Simulation summary

## FrScS2 (francium scandium sulfide) (space group R-3m, #166)
r2SCAN+SOC results
spin splitting of the valence band: 0.00 meV
spin-splitting coefficient α_VB: 0.00 eV Å
magnitude of the conduction-band spin splitting: 0.00 meV
conduction band spin splitting parameter α_c: 0.00 eV Å

## intermetallic CaLaPt2 (space group Amm2, #38)
DFT-r2SCAN results
unscreened Drude plasma energy: 4.02 eV
minimum principal-axis bare plasma energy ħω_p,min: 3.62 eV
lowest bulk plasmon energy: 10.39 eV
total solar absorptance of an opaque surface: 51 %
T_vis of a 10 nm film: 27 %
width of the hyperbolic frequency range: 0.00 eV

## γ-P3N5 (space group Imm2, #44)
DFT-r2SCAN results
mean atoms-in-molecules (AIM) charge on P: 3.58 e
mean atoms-in-molecules (AIM) charge on N: -2.15 e

## intermetallic Mg2Cu4Au3 (space group C2/m, #12)
DFT-r2SCAN results
imaginary part of the dielectric constant due to interband transitions at 0.5 eV: 69
imaginary part of the dielectric constant due to interband transitions at 0.75 eV: 30
imaginary part of the dielectric constant due to interband transitions at 1 eV: 28
imaginary part of the dielectric constant due to interband transitions at 1.25 eV: 21
imaginary part of the dielectric constant due to interband transitions at 1.5 eV: 10
imaginary part of the dielectric constant due to interband transitions at 2 eV: 5.4

## CaPaP2O8 (space group P-1, #2)
DFT-r2SCAN results
m_e* (DOS): 14 m0
effective density of states in the conduction band at 300 K: 1.4e+21 cm⁻³
energy of the next same-spin conduction band above the lowest conduction band: 0.01 eV
energy separation to the opposite-spin conduction band minimum: 0.59 eV
density of states effective mass of holes: 15 m0
effective density of states at the valence band edge at 300 K: 1.4e+21 cm⁻³

## Ag2Sb (silver antimonide) (space group C2/m, #12)
DFT-r2SCAN results
principal EFG component V_zz at the Sb site: 8.29 ×10²¹ V/m²
Sb-site field-gradient asymmetry parameter: 0.50
Sb NQCC (absolute value): 109 MHz
Sb NQR frequency ν_NQR (highest line): 31.3 MHz

## intermetallic La5IrAg2 (space group Pbam, #55)
DFT-r2SCAN results
product of resistivity and electron mean free path along the least favourable axis: 31.8 ×10⁻¹⁶ Ω m²

## GaNb2S4 (space group Imm2)
DFT-r2SCAN results
Nb–S nearest-neighbor distance: 2.47 Å
Ga–S nearest-neighbor distance: 2.80 Å

## takedaite (Ca3B2O6)
DFT-r2SCAN results
mean atoms-in-molecules (AIM) charge on Ca: 1.61 e
mean atoms-in-molecules (AIM) charge on B: 2.40 e
mean atoms-in-molecules (AIM) charge on O: -1.61 e

## Ag5PO4Te (space group P4/nmm, #129)
DFT-r2SCAN results
shear modulus G: 19.3 GPa
tensile modulus: 52.7 GPa
negative ratio of transverse to axial strain: 0.37
ρ: 7.02 g cm⁻³
bulk modulus: 66.6 GPa
elastic anisotropy (universal index): 1.2

## Cu3FeCmTi3O12 (space group R-3, #148)
r2SCAN+U results
Ti–O nearest-neighbor distance: 1.94 Å
Cu–O nearest-neighbor distance: 1.96 Å
Fe–O nearest-neighbor distance: 2.02 Å
closest curium–oxygen separation: 2.59 Å

## RbZn2NpBr8 (space group R-3)
r2SCAN+rVV10 shifted to the HSE06 gap results
direct absorption onset at α = 1 μm⁻¹: 4.67 eV
calculated blueshift of the absorption onset from the bandgap: 0.87 eV
direct absorption onset at α = 10 μm⁻¹: 4.83 eV
absorption coefficient at 589 nm from direct transitions: 0.00 per μm
ideal solar cell efficiency for a 0.5 μm thick absorber with direct absorption only: 0.0 %

## MnCr2Te4 (manganese chromium telluride) (space group Fd-3m, #227)
r2SCAN+rVV10 results
enthalpy of formation: -0.49 eV atom⁻¹

## K2AsOF5 (space group I4mm, #107)
DFT-r2SCAN results
principal EFG component V_zz at the K site: -1.85 ×10²¹ V/m²
K-site field-gradient asymmetry parameter: 0.06
K NQCC (absolute value): 2.70 MHz
K NQR frequency ν_NQR (highest line): 1.35 MHz
principal EFG component V_zz at the As site: -15.0 ×10²¹ V/m²
As-site field-gradient asymmetry parameter: 0.00

## MnV5P6O24 (space group P1, #1)
r2SCAN+U shifted to the HSE06 gap results
calculated blueshift of the absorption onset from the bandgap: 0.02 eV
direct absorption onset at α = 10 μm⁻¹: 0.83 eV
absorption coefficient at 589 nm from direct transitions: 1.8 per μm
ideal solar cell efficiency for a 0.5 μm thick absorber with direct absorption only: 19.9 %

## intermetallic ScZrZn17 (space group R3m, #160)
DFT-r2SCAN results
Sc 3d contribution to N(E_F) in states per eV per Sc atom: 0.76
Zr 4d contribution to N(E_F) in states per eV per Zr atom: 0.75
Zn 3d contribution to N(E_F) in states per eV per Zn atom: 0.005

## intermetallic SrCuZnGa2 (space group I-4m2, #119)
DFT-r2SCAN results
elastic modulus c11: 123 GPa
elastic modulus c12: 21.3 GPa
elastic modulus c13: 49.7 GPa
elastic modulus c33: 92.9 GPa
elastic modulus c44: 28.2 GPa
elastic modulus c66: 24.6 GPa

## Hf4C3S (space group R-3m, #166)
DFT-r2SCAN results
elastic modulus c11: 409 GPa
elastic modulus c12: 97.8 GPa
elastic modulus c13: 111 GPa
elastic modulus c33: 357 GPa
elastic modulus c44: 133 GPa
elastic modulus c14: -14.9 GPa

## Pd(NH3)4Cl2·4NH3 (space group P2_1/c, #14)
r2SCAN+SOC results
spin splitting of the valence band: 0.00 meV
spin-splitting coefficient α_VB: 0.00 eV Å
magnitude of the conduction-band spin splitting: 0.00 meV
conduction band spin splitting parameter α_c: 0.00 eV Å

## C5H6ClN3O2 (space group P-1, #2)
r2SCAN+rVV10 results
m_e* (DOS): 5.5 m0
effective density of states in the conduction band at 300 K: 3.2e+20 cm⁻³
CB1–CB2 separation: 0.15 eV
effective mass (holes): 8.2 m0
density of states effective mass of holes: 12 m0
effective density of states at the valence band edge at 300 K: 1e+21 cm⁻³

## intermetallic ScPtIn5 (space group P4/mmm, #123)
DFT-r2SCAN results
Pt–In nearest-neighbor distance: 2.78 Å
NN In–In separation: 3.06 Å
Sc–In nearest-neighbor distance: 3.14 Å

## BaCa2Rh (space group Cmcm)
DFT-r2SCAN results
density of states at the Fermi level: 0.60 per eV per atom

## Y3GaOS (space group P21/m)
DFT-r2SCAN results
product of resistivity and electron mean free path along the least favourable axis: 74.2 ×10⁻¹⁶ Ω m²

## Na2Mn(NH2)4 (space group P21/c)
DFT-r2SCAN results
m_e* (DOS): 0.46 m0
effective density of states in the conduction band at 300 K: 7.7e+18 cm⁻³
energy of the next same-spin conduction band above the lowest conduction band: 0.70 eV
effective mass (holes): 5.1 m0
density of states effective mass of holes: 9.2 m0
effective density of states at the valence band edge at 300 K: 7e+20 cm⁻³

## Li3Pu2TiS6 (lithium plutonium titanium sulfide) (space group C2/m, #12)
DFT-r2SCAN results
effective density of states at the valence band edge at 300 K: 1.9e+20 cm⁻³
energy separation to the next valence band of the same spin: 0.01 eV
energy separation between the spin-up and spin-down valence-band maxima: 1.87 eV

## HgCN2 (space group P2_1/c, #14)
r2SCAN+rVV10 results
E above hull: 439 meV/atom
atomisation energy per atom: 4.10 eV atom⁻¹
ρ: 6.65 g cm⁻³
ΔH_f (incl. SOC): 0.418 eV atom⁻¹
expt.: HgCN2 (phase not stated): formation enthalpy 276 kJ/mol, or 0.715 eV/atom (298 K)

## NaI3O8 (space group P-4, #81)
DFT-r2SCAN results
E above hull: 0.0 meV/atom
atomisation energy per atom: 2.84 eV atom⁻¹
ρ: 4.61 g cm⁻³
ΔH_f (incl. SOC): -0.528 eV atom⁻¹

## Pt5Cu2In (space group Pbam)
DFT-r2SCAN results
density of states at the Fermi level: 0.52 per eV per atom

## La2SnSb4 (lanthanum tin antimonide) (space group P-4m2, #115)
r2SCAN+rVV10 results
mean interband ε″ (800–2500 nm): 30

## Ga4SnS7 (gallium tin sulfide) (space group Pc, #7)
DFT-r2SCAN results
principal EFG component V_zz at the Sn site: -15.0 ×10²¹ V/m²
Sn-site field-gradient asymmetry parameter: 0.52

## CsKAuSb (cesium potassium gold antimonide) (space group P2_1/m, #11)
r2SCAN+rVV10 shifted to the HSE06 gap results
calculated blueshift of the absorption onset from the bandgap: 0.73 eV
direct absorption onset at α = 10 μm⁻¹: 2.42 eV
absorption coefficient at 589 nm from direct transitions: 3.1 per μm
ideal solar cell efficiency for a 0.5 μm thick absorber with direct absorption only: 19.8 %

## Tl3Ca2CeSe6 (thallium calcium cerium selenide) (space group C2/m, #12)
r2SCAN+rVV10 results
atomic volume: 28.5 Å³ per atom